Simulation summary

Formula  Symmetry  Case  Functional  Remark  Result
rhombohedral CaMgSc2Zn4(10-10) slab  R-3m, No. 166  5.4 Å slab  PBEsol  -  calculated bandgap energy 0.00 eV
Ru3Co5  Cmm2  -  OFR2  -  density of states within about 0.4 eV of the Fermi energy 1.253 states/eV per atom; spin polarization near the Fermi level -4.31 %; largest on-site spin moment 1.467 Bohr magnetons
monoclinic GaAl4As2Sb3(010) slab  Cm, No. 8  4.2 Å slab  r²SCAN  -  electron affinity (EA) 3.67 eV
monoclinic CaY2ZrP4  P2/m, No. 10  Nb replacing Zr, sublattice concentration 1/4  vdW-DF2  -  density of states within about 0.4 eV of the Fermi energy 0.195 states/eV per atom
Mo5S7SeTe2  -  I replacing Te (site 2 of 2) in a sheet, I doping level: 16.7%  WC  doubtful  valence band maximum below the vacuum level 4.39 eV
tetragonal SnSi4CGe4  I-4m2, No. 119  neutral Si-on-C antisite defect, 50-atom simulation cell, with respect to the elemental phases  vdW-DF2  doubtful: it includes the strain energy of another functional's geometry  defect formation enthalpy ΔH_f -1.64 eV
triclinic Ga19Pb2N9P12  P1, No. 1  two solute atoms near each other  PET-OMat-S (machine-learned potential)  doubtful: the cells may differ in a second way, such as a distortion that only some of them made, so their differences needn't come from the stated change  energy change ΔE on forming the pair from isolated defects -2.106 eV
rhombohedral In3Te4  R-3m, No. 166  Mg replacing In (site 2 of 2), sublattice concentration 1/12  GAM  doubtful: it includes the strain energy of another functional's geometry  energy of substitution -0.39 eV
rhombohedral Cu2Cr3AsS8  R-3m, No. 166  -  HSE06  -  largest on-site spin moment 2.828 Bohr magnetons
hexagonal Ni6Ge2Si(10-10) slab  P-62m, No. 189  5.6 Å slab  HSE12s  doubtful: it includes the strain energy of another functional's geometry  γ_surf 1.91 J/m2
La2H5  I41/amd  (110) surface, 9.7 Å film  LDA  doubtful: it includes the strain energy of another functional's geometry  γ_surf 1.01 J/m2
RuCo2CuAl4  C2/m  -  PBEsol  -  density of states within about 0.4 eV of the Fermi energy 0.407 states/eV per atom
orthorhombic Y4IrSi7  Cmcm, No. 63  long dopant–dopant distance  r²SCAN  -  shortest Ir···Ir pair distance d_min 4.669 Å
hexagonal CrNiP  P-62m, No. 189  neutral vacancy on the P sublattice (9-fold site), supercell of 27 atoms  HSE06  -  density of states within about 0.4 eV of the Fermi energy 0.322 states/eV per atom; spin polarization near the Fermi level 25.51 %; net spin magnetic moment per cell 29.01 Bohr magnetons; largest on-site spin moment 3.455 Bohr magnetons
orthorhombic YPd3Au4  Immm, No. 71  -  PET-OMat-S (machine-learned potential)  without LO-TO splitting  highest-frequency Γ mode without LO–TO splitting 175 1/cm
tetragonal TiRhPdGa  I-4m2, No. 119  Pb replacing Ga, sublattice concentration 1/8  HSE06  -  density of states within about 0.4 eV of the Fermi energy 0.402 states/eV per atom
monoclinic CrTiTaC3  Cm, No. 8  neutral vacancy on the Ta sublattice (site 1 of 2), 24-atom simulation cell, with respect to the elemental phases  HSE06  doubtful: it includes the strain energy of another functional's geometry  defect formation enthalpy ΔH_f 8.09 eV
rhombohedral CrCl3  -  two-dimensional crystal, 2-layer slab  rev-vdW-DF2  -  magnetic moment per atom 0.75 μB per atom
monoclinic Ca2WO5(001) slab  C2, No. 5  5.4 Å slab  r²SCAN  -  electron affinity (EA) 1.77 eV
orthorhombic PbCdSnTe3(100) slab  Imm2, No. 44  8.8 Å slab  PBEsol  -  valence band maximum below the vacuum level 4.49 eV
RhPt2B  Pmmn  neutral Rh vacancy, 32-atom cell, from the pure elements  HSE06  doubtful: it includes the strain energy of another functional's geometry  defect formation enthalpy ΔH_f 1.34 eV
rhombohedral NiGaSnSiO6  R3, No. 146  -  PET-OMat-S (machine-learned potential)  -  shear modulus (VRH average) 70.35 GPa; E_Hill 183.3 GPa; C11 288.3 GPa; C12 139.3 GPa; C13 75.49 GPa; C33 251.8 GPa
beta-GaS  -  Pb replacing S, sublattice concentration 1/16  r2SCAN+D3(BJ)  doubtful: the moment doesn't fit the electron count, so bands are partly filled on this k-mesh  net spin magnetic moment per cell 0.627 Bohr magnetons; largest on-site spin moment 0.125 Bohr magnetons
tetragonal GeSe2  I-42d, No. 122  Sn replacing Ge, sublattice concentration 1/10  r²SCAN  -  lattice parameter a 5.976 Å; unit-cell parameter c 9.627 Å; mean dopant-site bond length (CN = 4) 2.546 Å; volumetric strain based on volume per atom 1.587 %
tetragonal Ba2Au3Sn4Bi  P-4m2, No. 115  -  optB88-vdW  -  density of states within about 0.4 eV of the Fermi energy 0.389 states/eV per atom
monoclinic Cd2Si2PAs3  C2, No. 5  S replacing P, sublattice concentration 1/4  PBEsol  -  energy of substitution 0.40 eV
rhombohedral Ca2BiI  R-3m, No. 166  -  B3LYP  -  calculated largest eigenvalue gap in the neighborhood of the Fermi level 2.022 eV; calculated energy separation between the highest filled and lowest empty states 2.022 eV
Mg2Sc2MnS6  -  (110) film, about 10 Å thick (on the ordered crystal's own axes)  PBEsol  -  largest on-site spin moment 4.155 Bohr magnetons
orthorhombic RuRh5Al6(001) slab  Immm, No. 71  6.3 Å slab  optB88-vdW  -  E_vac − E_F 4.70 eV
orthorhombic Mn4Fe3NiGe4  Imm2, No. 44  -  r²SCAN  doubtful  energy relative to the composition-weighted average of MnFeGe and MnNiGe in their P63/mmc forms -5.049 meV atom⁻¹
Ti2RuNiGe2  Pmn21  Si substituting for Ge (next to 1 Ni, 3 Ru and 5 Ti), 1 in 8  vdW-DF2  doubtful: it includes the strain energy of another functional's geometry  energy of substitution -0.85 eV
zeta′-Au5Sn  -  -  PBEsol  -  density of states within about 0.4 eV of the Fermi energy 0.285 states/eV per atom